DFT results

Co2 Pd1 Pt1 (P4/mmm) by PBEsol+SOC -> electronic DOS in a window of about ±0.4 eV centered on the Fermi energy 1.263 states/eV per atom, largest atomic spin magnetic moment 1.882 Bohr magnetons, maximum absolute site-resolved orbital moment m_orb 0.111 Bohr magnetons
Ag1 La2 Ru1 (P21/m) by BEEF-vdW -> electronic DOS in a window of about ±0.4 eV centered on the Fermi energy 0.646 states/eV per atom
Ca2 Co3 Cu3 La3 Li1 (C2) by PBEsol -> electronic DOS in a window of about ±0.4 eV centered on the Fermi energy 0.690 states/eV per atom, shear modulus (VRH average) 19.99 GPa, Young's modulus E in the Hill approximation 52.61 GPa, highest zone-center phonon frequency of the computed cell 313.2 cm-1, mixing energy relative to CaLaCoCu and LiLaCoCu in the Amm2 structure 12.75 meV/atom, Hill-averaged Poisson ratio 0.316
Fe1 Ni3 Zr8 (P422) by PBEsol -> electronic DOS in a window of about ±0.4 eV centered on the Fermi energy 1.175 states/eV per atom, shear modulus (VRH average) 26.32 GPa, Young's modulus E in the Hill approximation 73.91 GPa, highest zone-center phonon frequency of the computed cell 221.8 cm-1, mixing energy relative to Zr2Ni and Zr2Fe in the I4/mcm structure 4.884 meV/atom, Hill-averaged Poisson ratio 0.404
C6 Si5 Ta1 (P3m1) by r2SCAN -> electronic DOS in a window of about ±0.4 eV centered on the Fermi energy 0.155 states/eV per atom
Nb3 Se1 (Pm-3n) by PBEsol -> electronic DOS in a window of about ±0.4 eV centered on the Fermi energy 0.574 states/eV per atom, shear modulus (VRH average) 79.33 GPa, Young's modulus E in the Hill approximation 206.9 GPa, C11 281.2 GPa, C12 123.9 GPa, C44 79.76 GPa
B2 La1 Ni1 (Amm2) by AM05+U -> electronic DOS in a window of about ±0.4 eV centered on the Fermi energy 0.584 states/eV per atom
ordered GaSb0.75P0.25 (P-43m) by LDA -> electronic DOS in a window of about ±0.4 eV centered on the Fermi energy 0.052 states/eV per atom, mixing energy relative to GaP and GaSb in the F-43m structure 42.74 meV/atom
In2 La1 Pd1 (Cmcm) by SCAN -> electronic DOS in a window of about ±0.4 eV centered on the Fermi energy 0.536 states/eV per atom
Al1 Hf1 Pd2 (P63/mmc) by LAK -> electronic DOS in a window of about ±0.4 eV centered on the Fermi energy 0.460 states/eV per atom, total-energy difference E − E_Fm-3m 16.02 meV/atom
Hg3 Li1 Pd2 Y6 (I4mm) by HISS -> electronic DOS in a window of about ±0.4 eV centered on the Fermi energy 0.483 states/eV per atom